Simulation summary

Within LAK on r2SCAN geometries, an O atom (bonded to 1 Ga and 2 Zn at 1.87 to 1.95 Å) in a-InGaZnO4 model prepared by cooling at 3 K/ps (sample 8, generated by quenching, no defect introduced) (remark: such values missed their lab check; a learned potential made the glass) is found to have a ¹⁷O C_Q of -3.57 MHz.